{"formula": "TiAl3O6", "sg": "R3, No. 146", "xc": "DFT-PBE", "remark": "doubtful: it includes the strain energy of another functional's geometry", "E_f [eV per atom]": -2.9}